First-principles data

crystal, space group, case, functional, remark, result
Mg3S2Te, "Cm, monoclinic", -, HSE06 hybrid DFT, -, reciprocal of the direction-averaged inverse hole effective mass 0.624 m_0
K3RbNa2Ir2Br12, "Cm, monoclinic", -, GGA-PBEsol, doubtful, reciprocal of the direction-averaged inverse hole effective mass 2.444 m_0
Be2H3BO5, "P1, triclinic", "neutral vacant O site (Va_O) (site 2 of 5), 33-atom cell", PBE0-1/3, -, calculated width of the largest electronic gap close to EF 7.162 eV; calculated highest occupied to lowest unoccupied eigenvalue gap 7.162 eV
Cd4SSe3, "Pm, monoclinic", "neutral Se on the S site (Se_S) (site 1 of 2), 32-atom cell, from the pure elements", DFT-LDA, doubtful: it includes the strain energy of another functional's geometry, defect formation enthalpy ΔHf 0.16 eV
(10-10) PdPtSb2 surface, "P-3m1, trigonal", 7.1 Å film, GGA-PBEsol, -, DOS near EF (about ±0.2 eV) 0.670 states/eV per atom
Ta3S2, "I4/mmm, tetragonal", -, rev-vdW-DF2, doubtful, DOS near EF (about ±0.4 eV) 0.562 states/eV per atom
La2Ni4InGa3, P-4m2, "neutral Ga-on-Ni antisite (site 2 of 3), 30-atom cell", GGA-PBEsol, -, DOS near EF (about ±0.4 eV) 0.725 states/eV per atom
Ga2SiS, I-42d, "Ge substituting for Ga, 1 in 20", GGA-PBEsol, -, total spin moment ms of the cell 1 Bohr magnetons; largest local magnetic moment (spin contribution) 0.178 Bohr magnetons
(11-20) Zr2TaC2N surface, "P3m1, trigonal", 6.5 Å film, GGA-PBEsol, -, γ_surf 3.20 J/m2
(101) ThCr2Si2-type LaCo2P2 surface, -, 10.6 Å film, GGA-PBEsol, -, magnetization M 0.00 μ_B/atom
Sn2SSe2Te, "C2/m, monoclinic", "Cl atom occupying a Te lattice site (Cl_Te), 1 in 4", r2SCAN meta-GGA, -, substitution energy -1.20 eV
Ba2TiSnO6, "Fm-3m, cubic", -, DFT-LDA, doubtful: it includes the strain energy of another functional's geometry, formation energy -3.03 eV per atom
CsHg2TlTe4, "I222, orthorhombic", -, HSE06 hybrid DFT, -, E_onset (α = 10 μm⁻¹) 2.215 eV; optical reflectivity at a wavelength of 589 nm 31.57 %; refractive index at 589 nm 3.556; 589 nm extinction coefficient 0.172; refractive index at 193 nm 1.773; 193 nm extinction coefficient 1.631
In2AlPSb2, "P3m1, trigonal", "neutral In on the Al site (In_Al) (next to 4 Sb), 48-atom cell, from the pure elements", PET-OMat-S (machine-learned potential), -, defect formation enthalpy ΔHf 0.15 eV
Ag2Zn3Al2, C2/m, "neutral B interstitial, 28-atom cell, from the pure elements", HSE06 hybrid DFT, doubtful: it includes the strain energy of another functional's geometry, defect formation enthalpy ΔHf 1.81 eV
(10-11) Ru2IrO6 surface, "P-3m1, trigonal", 11.2 Å film, HSE06 hybrid DFT, doubtful, calculated energy gap 0.34 eV
(110) NbSeI surface, "F-43m, cubic", 9.4 Å film, HSE06 hybrid DFT, -, calculated energy gap 0.41 eV
ZrPtSi2, "Cmcm, orthorhombic", "As atom occupying a Si lattice site (As_Si) (3-fold site), 1 in 36", DFT-LDA, doubtful: it includes the strain energy of another functional's geometry, substitution energy 0.99 eV
CdSn2S3, "Imm2, orthorhombic", "2D slab, 1 layer", N12-SX, doubtful: this k-mesh is coarse for a metal, E_vac − E_CBM 2.90 eV
CsRbBr2F2, "I4mm, tetragonal", "Ba atom occupying a Rb lattice site (Ba_Rb), 1 in 5", DD-r2SCANH, -, calculated width of the largest electronic gap close to EF 4.109 eV; calculated highest occupied to lowest unoccupied eigenvalue gap 4.109 eV; total spin moment ms of the cell 1 Bohr magnetons; largest local magnetic moment (spin contribution) 0.465 Bohr magnetons
W2Rh3Zn, "P4/mmm, tetragonal", "neutral Zn on the Rh site (Zn_Rh) (next to 4 Rh, 4 W and 4 Zn), 24-atom cell, from the pure elements", r2SCAN+SOC, doubtful: it includes the strain energy of another functional's geometry, defect formation enthalpy ΔHf 0.81 eV
InGaAl6P4As4, Imm2, -, GFN1-xTB (tight binding), -, polycrystalline longitudinal elastic wave velocity vl 5.371 km s⁻¹; aggregate shear-wave velocity VS 2.872 km s⁻¹; Debye temperature from elastic wave velocities 340.1 K
Mg2Cd2Se3Te, "R3m, rhombohedral", -, MACE-MPA-0+D3(BJ) (machine-learned potential), -, bulk modulus 44 GPa
(001) HfVO4 surface, "P21/c, monoclinic", 14.6 Å film, GGA-PBEsol, -, magnetization M 0.17 μ_B/atom